Simulation summary

PbAlAsSe (P4/mmm), on the lattice of SnAlAsSe; DFT (LDA); D(E) averaged from about 0.2 eV below to about 0.2 eV above E_F: 0.230 states/eV per atom; Fermi velocity averaged over the Fermi surface: 9.922 10⁵ m/s
CoNi3B2 (Fmm2); WC (remark: doubtful: it includes the strain energy of another functional's geometry); E_f: -0.30 eV per atom
ordered In0.5Ga0.5S, free-standing 2D crystal; hybrid DFT (HSE06); valence band maximum below the vacuum level: 6.85 eV
zinc-blende SiGe (F-43m); DFT (PBEsol); atomic volume: 21.2 Å³/atom
W3MoSe6Te2 (Pmm2), -2% uniaxial strain along [001]; DFT (LDA); reciprocal of the direction-averaged inverse hole effective mass: 0.650 m0
LiFeS2O8 (C2/m), -0.75% biaxial strain in the (100) plane; SevenNet-l3i5 (machine-learned potential); energy difference ΔE with respect to the unstrained lattice: 0.369 meV per atom; mean in-plane stress σ_∥ (positive = tensile): -0.659 GPa
cadmium tin arsenide (CdSnAs2) (P-4m2); r2SCAN+D3(BJ); bulk elastic modulus: 59 GPa
Fe6GaSn (P4/mmm); DFT (PBEsol); cell parameter a: 3.701 Å; c lattice constant: 7.229 Å; ρ_calc: 8.779 g/cm³; average nearest-neighbor distance: 2.549 Å; min. Sn–1NN distance: 2.617 Å; first-shell Sn bond distance (max.): 2.649 Å
ordered MoS0.5Se1.5, free-standing 2D crystal, +1.5% biaxial strain in its plane; DFT (PBEsol); average nearest-neighbor distance: 2.462 Å; separation of the outermost nuclei along the surface normal: 3.342 Å; min. S–1NN distance: 2.398 Å; first-shell S bond distance (max.): 2.406 Å
In2GaAlO6 (R3); PBE+D3(BJ); calculated smallest valence-to-conduction band gap at the same k-point: 2.012 eV
TiSi3O8 (Cmmm); r2SCANh; calculated smallest valence-to-conduction band gap at the same k-point: 3.198 eV
Cd4S2SeTe (Pmmm); DFT (PBEsol); calculated band gap E_g: 0.00 eV
LaAgOSe (P3m1); r2SCAN+D3(BJ)-ATM; lowest ω_opt(Γ) (< 0 if imaginary): 40.56 cm⁻¹
GaAlNAs (P3m1); SCAN (remark: doubtful: it includes the strain energy of another functional's geometry); E_f: -0.41 eV per atom
Sr2ZrTiO6 (P4/mmm); DFT (PBEsol); E_f: -3.27 eV per atom
ordered GaTe0.5S0.5 (R-3m), +0.5% biaxial strain in the (10-10) plane; DFT (r2SCAN); atomic volume: 21.5 Å³/atom